DFT results

According to r2SCAN meta-GGA, Pt8NaNi23 in P4/mmm has a density of states within about 0.4 eV of the Fermi energy of 1.080 states/eV per atom, a spin polarisation near the Fermi level of -70.97 % and a maximum local spin moment of 0.994 μB.